A neutral vacancy on the N sublattice (4-fold site) in Li4Sr3Ge2N6 in C2/m (45-atom cell) was studied in r2SCAN, where its total spin moment ms of the cell equals 1 μ_B.

Within r²SCAN+rVV10, a neutral vacancy on the Te sublattice in Pb4S2SeTe in Pm (32-atom cell, from the pure elements) is found to have a formation energy E_f of 1.86 eV.